* CuB2C8N8, free-standing 2D crystal: DFT-PBEsol EA 7.79 eV
* VAg3Se4 (P-43m, cubic), neutral vanadium-site vacancy (v_V), 32-atom supercell: DFT-HSE06 theoretical largest Eg near the Fermi energy 1.428 eV, theoretical occupied-unoccupied gap 0.000 eV
* Ga2Rh2Ge (P-3m1, trigonal): MACE-MPA-0 (machine-learned potential) cell volume per atom 16.1 Å³/atom
* ZnIn2Se4 (P3m1), sheet, 1 layer: r2SCAN+rVV10 cleavage energy Ecl 0.50 J/m²
* Ta4Mo3 (R-3m): SevenNet-l3i5 (machine-learned potential) K0 224 GPa
* InTi4SiC2 (P-6m2, hexagonal), (11-20) surface plane, slab thickness = 7.7 Å: r2SCAN+SOC near-Fermi-level density of states (DOS, window half-width ≈ 0.2 eV) 0.520 states/eV per atom
* Cr2W3N5 (P-6m2, hexagonal), neutral N-site vacancy (VN) (next to 6 W), 40-atom simulation cell, with respect to the elemental phases: rMS-RPBEl (remark: doubtful: it includes the strain energy of another functional's geometry) E_f -0.57 eV
* Hf8TeSeS2 (Imm2, orthorhombic): DFT-PBEsol heat of formation -0.87 eV atom⁻¹
* U2PN2 (P-3m1, trigonal): DFT-PBEsol cell volume per atom 15.5 Å³/atom
* Fe3PtPd2 (Cmmm): optPBE-vdW near-Fermi-level density of states (DOS, window half-width ≈ 0.4 eV) 0.779 states/eV per atom, near-EF spin polarization -46.72 %, maximum atom-resolved spin moment 2.864 μB
* Si2Te3 (P-31m): rVV10 (remark: without LO-TO splitting) top zone-centre optical mode 458 cm⁻¹
* RbCdInCl6 (P312): r2SCAN+SOC (remark: doubtful) mh* (harmonic average over directions) 5.219 m0
* CdI2-type HfSe2, Te-on-Hf substitution (TeHf), 1 out of 9: r2SCAN+rVV10 a 3.781 Å, c-axis lattice parameter 6.195 Å, average distance from the dopant site to its 6 nearest neighbors 2.758 Å, volumetric strain based on volume per atom 1.338 %
* GaPtSc (P-6m2, hexagonal), neutral Ga-site vacancy (VGa), 36-atom simulation cell, with respect to the elemental phases: DFT-HSE06 (remark: doubtful: it includes the strain energy of another functional's geometry) E_f 1.97 eV
* cinnabar HgTe, Bi-on-Hg substitution (BiHg), 1 out of 12: WC (remark: doubtful: it includes the strain energy of another functional's geometry) substitution energy E_sub 0.15 eV
* CuNi2Co (P4/mmm, tetragonal), neutral Co-site vacancy (VCo), 32-atom simulation cell, with respect to the elemental phases: DFT-PBEsol E_f 2.02 eV
* TiTaNbMo6 (P312): SevenNet-0 (machine-learned potential) K0 227 GPa
* Pd5Pt2Fe2 (C2/m, monoclinic), (010) surface plane, slab thickness = 5.7 Å: DFT-r2SCAN theoretical electronic band gap 0.00 eV
* SbGaTe3 (P21/m, monoclinic): HSE06+D3 cell volume per atom 33.6 Å³/atom
* AlMoWTi (F-43m, cubic), neutral Ti on the Al site (TiAl), 32-atom supercell: DFT-r2SCAN mean outward relaxation of the nearest neighbours around the defect -0.064 Å, maximum atomic displacement in the host lattice 0.072 Å
* Ca3Pd2Au (P4/mmm), (110) surface, 9.9 Å film: SCAN+rVV10 electron work function 3.02 eV
* RuLaNaCsO6 (F-43m, cubic): WC near-Fermi-level density of states (DOS, window half-width ≈ 0.4 eV) 0.490 states/eV per atom
* AlIn5Sb6 (P3m1, trigonal), As-on-Sb substitution (AsSb) (site 4 of 6), 1 out of 18: DFT-PBEsol substitution energy E_sub -0.11 eV
* Al2AsSb (R-3m, rhombohedral): DFT-HSE06 theoretical electronic band gap 0.00 eV
* InCuPdRh (F-43m, cubic), Zn-on-In substitution (ZnIn), Zn doping level: 25%: HSE03 (remark: doubtful) near-Fermi-level density of states (DOS, window half-width ≈ 0.4 eV) 0.330 states/eV per atom
* Ba3PbTi2Nb2O12 (I4mm): DFT-r2SCAN crystal density 6.870 g/cm³, average nearest-neighbor distance ⟨dNN⟩ 2.167 Å, a 5.718 Å, c-axis lattice parameter 16.16 Å, average nearest-neighbor distance around Pb (CN = 12) 2.864 Å, average nearest-neighbor distance around Ba (CN = 12) 2.860 Å
* Al4GaAs4Sb (I-4m2, tetragonal): DFT-PBEsol (remark: without LO-TO splitting) top zone-centre optical mode 373 cm⁻¹
* LaCaS2 (P4/mmm, tetragonal): HISS+SOC near-Fermi-level density of states (DOS, window half-width ≈ 0.2 eV) 0.249 states/eV per atom, mean Fermi velocity ⟨vF⟩ 9.238 10⁵ m/s
* Cu2NiBa (R-3m, rhombohedral), (11-20) surface plane, slab thickness = 6.2 Å: DFT-PBEsol electron work function 3.26 eV
* La2Al2Se (R-3m), (10-11) surface, 14.9 Å film: N12 electron work function 2.37 eV
* Ge3Si3N8 (Cc), neutral Si vacancy (site 1 of 3), 28-atom cell, from the pure elements: DFT (LDA) (remark: doubtful: it includes the strain energy of another functional's geometry) E_f 12.55 eV
* Mg2Cd3HgS6 (Cm), Bi substituting for S (next to 3 Cd and 1 Mg), 1 in 18: BEEF-vdW (remark: doubtful: it includes the strain energy of another functional's geometry) substitution energy E_sub 3.37 eV